A C atom (in C8H25N4Ti; bonded to 3 H and N; one of 8 alike) of reacted Ti(NMe2)4 (turned into C8H25N4Ti (with H from the slab, on O)) on β-Si3N4 (0001) facet functionalized with OH at 6.0/nm² and NH at 6.0/nm² (coverage = 0.67/nm2) was studied in r²SCAN ΔSCF on r²SCAN+rVV10 geometries (remark: not checked against measurements; the surface is metastable, as it has a lower form; other products may be lower), where its shift of the C 1s binding energy relative to C bonded to 3 H and N in gaseous Ti(NMe2)4, mean over 8 alike atoms equals -0.07 eV, its initial-state part of the C 1s shift (relative to C bonded to 3 H and N in gaseous Ti(NMe2)4, a mean over 8 such atoms) equals 0.77 eV and its final-state (screening) part of the C 1s shift (relative to C bonded to 3 H and N in gaseous Ti(NMe2)4, a mean over 8 such atoms) equals -0.84 eV. A C atom (in a molecule with no bond to the surface; bonded to 3 H and Al; one of 3 alike) of intact adsorbed Al2Me6 on hydroxylated α-Al2O3(0001), with 15.3 bridging OH per nm² (coverage 0.73 per nm²) was studied in HSE06 ΔSCF on r²SCAN+rVV10 geometries (remark: not checked against measurements; partly dissociated, with a bond stretched by over 18%), where its core-level C 1s binding-energy shift (relative to C bonded to 3 H and Al in gaseous Al2Me6) equals -1.83 eV. Within r²SCAN ΔSCF on r²SCAN+rVV10 geometries, a C atom (in C12H33HfN4; bonded to 2 H, N and C; C-N 1.48 Å, C-C 1.51 Å) of reacted Hf(NEtMe)4 (turned into C12H33HfN4 (with H from the slab, on O)) on amorphous HfO2 with 6.7 OH groups/nm² (coverage = 0.42/nm2) (remark: not checked against measurements; one small patch, and a learned potential made the glass; other products may be lower) is found to have a shift in C 1s core binding energy relative to carbon attached to 2 H, N and another C in Hf(NMeEt)4 gas of -0.41 eV, an initial-state part of the C 1s binding-energy shift relative to C bonded to 2 H, N and C in gaseous Hf(NEtMe)4 of 0.26 eV and a final-state (screening) contribution to the C 1s core-level shift relative to C bonded to 2 H, N and C in gaseous Hf(NEtMe)4 of -0.67 eV. Within HSE06 ΔSCF on r²SCAN+rVV10 geometries, a C atom (in a molecule with no bond to the surface; bonded to 3 H and C; one of 3 alike) of intact adsorbed tBuCOOH on α-cristobalite SiO2(101) slab with single (Q3) silanols at a coverage of 4.9 nm⁻² (coverage = 0.61/nm2) (remark: not checked against measurements) is found to have a core-level C 1s binding-energy shift (relative to C bonded to 3 H and C in gaseous tBuCOOH, a mean over 3 such atoms) of -0.03 eV.